Calculated properties

crystal  symmetry  case  theory  remark  change in the work of rigid separation from the pure host value, per tin atom [eV]  σ_max of the rigid traction–separation curve (estimated at the r²SCAN peak position) [GPa]  relative shift of the maximum traction from the pure-crystal value, estimated at the opening of maximum traction in r2SCAN [%]
metallic rhodium (Rh)  No. 225  (111) cleavage through a layer of substitutional Sn on Rh sites, 4.0 Sn per nm² or 1 per 4 primitive cells of the plane, neutral cell, cut between atomic planes 2.19 Å apart  RPBE on rescaled r2SCAN geometries  not checked against measurements  -0.90  25.5  -14.3